Calculated properties

| Formula | Space group | Case | Theory | Remark | Result |
|---|---|---|---|---|---|
| rhombohedral Al2 C1 S1 | R3m | neutral Al monovacancy (3-fold site), (0001) biaxial strain ε = -2% (indexed on the ordered crystal's axes), 28 atoms per cell | GGA-PBEsol | - | total spin moment per cell 1 μ_B; maximum local spin moment 0.096 μ_B |
| orthorhombic Co$_{2}$C | - | N at the C position, 12.5% N-doped, under +3.6% (001) epitaxial strain | GGA-PBE | - | total spin moment per cell 1.672 μ_B; maximum local spin moment 0.147 μ_B |
| GeSi3 | P3m1 | neutral Ge vacancy (site 1 of 3), 48-atom cell | r2SCAN+rVV10 | - | total spin moment per cell 0.000 μ_B; maximum local spin moment 0.000 μ_B |
| monoclinic ordered AlP$_{0.375}$As$_{0.625}$ | Pm | neutral antisite Al on the As sublattice (site 3 of 5), calculated in a cell of 32 atoms | r²SCAN | doubtful | total spin moment per cell 0.222 μ_B; maximum local spin moment 0.021 μ_B |
| SbI3Cl8 | P-1 | O substituting for Cl (site 2 of 4), 1 in 24 | PBE+D3 | - | total spin moment per cell 1.001 μ_B; maximum local spin moment 0.338 μ_B |
| trigonal Mo2 S1 Se1 Te2 | P3m1 | neutral Se monovacancy (site 1 of 2), calculated in a cell of 36 atoms | rev-vdW-DF2 | doubtful | total spin moment per cell 0.108 μ_B; maximum local spin moment 0.031 μ_B |
| trigonal ordered MoS$_{1.25}$Se$_{0.75}$ | P3m1 | neutral antisite S on the Mo sublattice (site 4 of 4), calculated in a cell of 36 atoms | PBE+D3(BJ) | doubtful | total spin moment per cell 0.138 μ_B; maximum local spin moment 0.025 μ_B |
| tetragonal Al2 Ni3 | P4/mmm | Pd at the Ni position (next to 4 Al and 10 Ni), 1 in every 24 substituted | r²SCAN | doubtful | total spin moment per cell 1.602 μ_B |
| trigonal Cd2 Hg2 Se1 Te3 | P3m1 | As at the Se position, 1 in every 4 substituted | GGA-PBEsol | doubtful | total spin moment per cell 0.293 μ_B; maximum local spin moment 0.015 μ_B |
| rhombohedral Al1 In1 S3 | R$\bar{3}$ | neutral In monovacancy, calculated in a cell of 30 atoms | WC | - | total spin moment per cell 3 μ_B; maximum local spin moment 0.349 μ_B |
| GeSSe | - | As substituting for Se in a sheet, 1 in 12 | GGA-PBE | doubtful | total spin moment per cell 0.499 μ_B; maximum local spin moment 0.040 μ_B |
| trigonal Al1 Co1 Ni1 | P3m1 | neutral antisite Ni on the Co sublattice, calculated in a cell of 27 atoms | GGA-PBEsol | doubtful | total spin moment per cell 8.932 μ_B |
| monoclinic ordered Si$_{0.5}$Ge$_{2.5}$N$_{4}$ | Pm | neutral N monovacancy (site 1 of 8), calculated in a cell of 28 atoms | GGA-PBE | doubtful | total spin moment per cell 0.333 μ_B; maximum local spin moment 0.043 μ_B |
| orthorhombic ordered Hf$_{0.25}$Ti$_{0.75}$O$_{2}$ | Cmmm | neutral Ti monovacancy (site 2 of 2), calculated in a cell of 24 atoms | optB88-vdW | doubtful: the moment doesn't fit the electron count, so bands are partly filled on this k-mesh | total spin moment per cell 3.638 μ_B; maximum local spin moment 0.330 μ_B |
| tetragonal H1 Na1 | I4/mmm | neutral H interstitial, biaxial ε$_{∥}$ = +0.5% on (001), 32 atoms/cell | GGA-PBEsol | - | total spin moment per cell 1 μ_B; maximum local spin moment 0.061 μ_B |
| orthorhombic Ge1 I3 Tl1 | Cmcm | neutral I monovacancy (site 2 of 2), calculated in a cell of 30 atoms | r²SCAN | doubtful | total spin moment per cell 0.500 μ_B; maximum local spin moment 0.064 μ_B |
| α-NaAlO$_{2}$ | R$\bar{3}$m | neutral interstitial H atom, calculated in a cell of 52 atoms | LDA | - | total spin moment per cell 1 μ_B; maximum local spin moment 0.507 μ_B |
| tetragonal Ge2 Hf1 O8 Zr1 | I$\bar{4}$ | neutral Ge monovacancy (site 1 of 2), calculated in a cell of 24 atoms | GGA-PBEsol | - | total spin moment per cell 4 μ_B; maximum local spin moment 0.589 μ_B |
| rhombohedral Cd1 K4 P2 | R$\bar{3}$m | neutral K monovacancy (10-fold site), calculated in a cell of 28 atoms | PBE+D3(BJ) | - | total spin moment per cell 1 μ_B; maximum local spin moment 0.172 μ_B |
| trigonal Hf1 S2 Se2 Zr1 | P$\bar{3}$m1 | neutral interstitial H atom, calculated in a cell of 24 atoms | r2SCAN0 | doubtful | total spin moment per cell 0.500 μ_B; maximum local spin moment 0.065 μ_B |
| orthorhombic C1 Li1 | Immm | B at the C position, 1 in every 16 substituted | PW91 | - | total spin moment per cell 1 μ_B; maximum local spin moment 0.486 μ_B |
| monoclinic O5 Ti1 W1 | Cc | Nb at the W position, 1 in every 4 substituted | GGA-PBEsol | - | total spin moment per cell 0.995 μ_B; maximum local spin moment 0.189 μ_B |
| Pb2ZrTiO6 | P4mm | N substituting for O (next to 1 Zr), 1 in 24 | WC | doubtful: the moment doesn't fit the electron count, so bands are partly filled on this k-mesh | total spin moment per cell 0.704 μ_B; maximum local spin moment 0.417 μ_B |
| Al1 N1 | - | O at the N position, 1 in every 24 substituted | GGA-PBE | doubtful | total spin moment per cell 0.099 μ_B; maximum local spin moment 0.004 μ_B |